Calculated properties

With DFT-r2SCAN, we obtain for Lu2BiSbO6 [R3] ((0001)-plane biaxial strain: +1%) (remark: doubtful) a strain energy per atom of 1.630 meV/atom and a mean in-plane normal stress in the tension-positive convention of 1.796 GPa.